Simulation summary

VRuCoGa (P4mm) / HSE06 / elastic stiffness coefficient c13 127.3 GPa / elastic stiffness coefficient c33 268.8 GPa / elastic stiffness coefficient c44 99.63 GPa / largest single-site spin moment (m_max) 1.695 Bohr magnetons / Voigt-Reuss-Hill Poisson ratio ν_VRH 0.277 / longitudinal sound velocity v_l (polycrystalline) 5.926 km/s
rock-salt gallium(III) phosphide (Fm3̄m) / PBEsol / elastic stiffness coefficient c44 19.07 GPa / Voigt-Reuss-Hill Poisson ratio ν_VRH 0.355 / longitudinal sound velocity v_l (polycrystalline) 5.318 km/s / v_t (polycrystal) 2.522 km/s / θ_D from the mean sound velocity 332.1 K [measured: GaP (F-43m): Poisson's ratio 0.31 (single crystal), longitudinal speed of sound 6.32 km/s (298 K), transverse speed of sound 3.75 km/s; GaP (zincblende, F-43m): Debye temperature 456 K]
Mg₂Cd₂S₃Se (R3m), in the unit cell of Mg₂Zn₂S₃Se / HSE06 / calculated band gap 3.1 eV
MnFe₃Pd₃Ni (Pmm2) / r2SCAN / unit-cell parameter a 2.723 Å / b lattice parameter 3.639 Å / lattice parameter c 10.83 Å / D_calc 9.287 g/cm^3 / average distance from each atom to its closest neighbor 2.617 Å / minimum distance from Ni to its nearest neighbors 2.593 Å
Nb₈Re (I4/mmm) / LDA / atomic volume 17 Å³/atom
Al4GaN5 (I-4) / PBEsol (remark: doubtful) / electron band mass 0.37 m_e
TaPtSe₄ (P2/m) / rev-vdW-DF2 / DOS within ~0.2 eV of E_F 0.547 states/eV per atom
Ge₂SeTe, two-dimensional (2D) nanosheet / r2SCAN (remark: doubtful: it relaxed to a cell whose proportions differ from the given one's by over 8%) / ionization potential (IP) 4.5 eV